Calculated properties

Task: estimate the r2SCAN meta-GGA result for the barium lanthanum nickel oxide BaLa2NiO5 [I4/mcm].
Answer: bulk modulus 120 GPa

Task: estimate the r2SCAN meta-GGA result for the zirconium tantalum tin carbide Zr2TaSn2C2 [P-3m1].
Answer: formation energy -0.66 eV/atom